Compound	Space group	Theory	Remark	ΔH_f [eV per atom]
FeNi3B4	Cm	MACE-MPA-0 (machine-learned potential)	-	-0.26
Zr2NC	R-3m	DFT-PBE	doubtful: it includes the strain energy of another functional's geometry	-1.38